{"formula": "HexSH adsorbed on amorphous SiO2 with 4.1 OH per nm²", "case": "non-dissociative adsorption, θ = 0.69 nm⁻²", "xc": "rev-vdW-DF2//r2SCAN+rVV10", "remark": "the same calculation in r2SCAN+rVV10 missed its lab check; one small patch, and a learned potential made the glass; the surface is metastable, as it has a lower form", "adsorption energy (negative if bound) [eV]": -0.99}